DFT results

Compound	Space group	Case	Method	Average nearest-neighbor outward relaxation at the defect site [Å]	Largest displacement magnitude among host-lattice atoms [Å]
GaAl2N3	P3m1, no. 156	neutral nitrogen monovacancy (site 5 of 6), supercell of 48 atoms	DFT-PBE	-0.027	0.074
CaBe2Ge2	P4/nmm, no. 129	neutral germanium monovacancy (5-fold site), supercell of 30 atoms	DFT-PBEsol	0.088	0.091
ScPb2NbO6	Amm2, no. 38	neutral lead monovacancy, supercell of 30 atoms	DFT-PBEsol	0.239	0.673
Sr2TiO4	Fmmm	neutral Ti vacancy, under -2% of biaxial strain in the (110) plane (on the ordered crystal's own axes), 35-atom cell	DFT-PBE	0.122	0.208